DFT (r2SCAN) predicts that the (11-20) facet of Co1 Cu1 Si4 (R-3m, rhombohedral) (7.8 Å film) (remark: doubtful: it includes the strain energy of another functional's geometry) has a surface energy of 1.27 J/m².